Simulation summary

| Formula | Symmetry | Theory | Result |
|---|---|---|---|
| TiAuSi2 | Cmcm | r2SCAN | titanium 3d density of states at the Fermi energy per eV per titanium atom 1.27; gold 5d density of states at the Fermi energy per eV per gold atom 0.082; silicon 3p density of states at the Fermi energy per eV per silicon atom 0.15 |
| Mg6PdCu2 | Immm | r2SCAN | palladium 4d density of states at the Fermi energy per eV per palladium atom 0.15; copper 3d density of states at the Fermi energy per eV per copper atom 0.060 |
| AgAuTe2 | C2/m | r2SCAN+rVV10 | silver 4d density of states at the Fermi energy per eV per silver atom 0.089; gold 5d density of states at the Fermi energy per eV per gold atom 0.18; tellurium 5s density of states at the Fermi energy per eV per tellurium atom 0.014; tellurium 5p density of states at the Fermi energy per eV per tellurium atom 0.51 |
| AgInMo2O8 | C2 | r2SCAN | silver 4d density of states at the Fermi energy per eV per silver atom 0.42; indium 5s density of states at the Fermi energy per eV per indium atom 0.082; indium 5p density of states at the Fermi energy per eV per indium atom 0.015; molybdenum 4d density of states at the Fermi energy per eV per molybdenum atom 0.21; oxygen 2p density of states at the Fermi energy per eV per oxygen atom 0.049 |
| YRh2In5 | Immm | r2SCAN | yttrium 4d density of states at the Fermi energy per eV per yttrium atom 0.40; rhodium 4d density of states at the Fermi energy per eV per rhodium atom 0.43; indium 5s density of states at the Fermi energy per eV per indium atom 0.036; indium 5p density of states at the Fermi energy per eV per indium atom 0.27 |
| V2Mn3Si | Cmmm | r2SCAN | vanadium 3d density of states at the Fermi energy per eV per vanadium atom 0.29; manganese 3d density of states at the Fermi energy per eV per manganese atom 0.29; silicon 3p density of states at the Fermi energy per eV per silicon atom 0.17 |
| Fe2PtAu | P4/mmm | r2SCAN | iron 3d density of states at the Fermi energy per eV per iron atom 0.82; platinum 5d density of states at the Fermi energy per eV per platinum atom 0.23; gold 5d density of states at the Fermi energy per eV per gold atom 0.17 |
| Ca3Ir4Sn4 | I-43m | r2SCAN | calcium 3d density of states at the Fermi energy per eV per calcium atom 0.43; iridium 5d density of states at the Fermi energy per eV per iridium atom 0.70; tin 5s density of states at the Fermi energy per eV per tin atom 0.069; tin 5p density of states at the Fermi energy per eV per tin atom 0.50 |